orthorhombic hafnium oxide (HfO2) [Pca2_1], magnesium at the hafnium position adjacent to lanthanum at the hafnium position (Mg(Hf)–La(Hf)), charge 0, spin 1/2, about C1 symmetry, nucleus: La with 8 O at 2.19 to 2.99 Å, part of the defect, 4.04 Å from the atom with the most spin | r2SCAN on HSE06 geometries (remark: the electron may be partly the host's own) | Voronoi atomic spin population ρ: 0.001 electrons
4H-SiC [P63mc], Mo on Si's site, 4H polytype, charge -1, spin 3/2, on the quasi-cubic site of Si, about Cs symmetry, nucleus: Si with 4 C at 1.85 to 1.91 Å, 3.16 Å from the atom with the most spin, mean of 2 alike | PBEsol on HSE06 geometries | Voronoi atomic spin population ρ: 0.038 electrons
silicon (Si), tin at a substitutional site adjacent to selenium at a substitutional site (Sn(Si)–Se(Si)), charge +1, spin 1/2, about C3v symmetry, nucleus: Si with 4 Si at 2.35 to 2.36 Å, 8.15 Å from the atom with the most spin, mean of 3 alike | PBEsol on HSE06 geometries (remark: probably depends on the cell's size) | Voronoi atomic spin population ρ: 0.004 electrons
ordered Hf0.5Zr0.5O2 [Pc], silver at the hafnium position (Ag(Hf)), polar orthorhombic phase, Hf and Zr in alternate (001) planes, charge 0, spin 1/2, about C1 symmetry, nucleus: Hf with 7 O at 2.09 to 2.25 Å, 3.79 Å from the atom with the most spin | PBEsol on HSE06 geometries | Voronoi atomic spin population ρ: 0.003 electrons
monoclinic ZrO2 [P21/c], Cl on O's site next to interstitial H, charge -1, spin 1/2, on the O site with 3 Zr at a mean 2.09 Å, about C1 symmetry, nucleus: Zr with 6 O at 2.12 to 2.30 Å and 1 Cl at 2.47 Å, with the most spin | DD-PBE0 on HSE06 geometries | Voronoi atomic spin population ρ: 0.423 electrons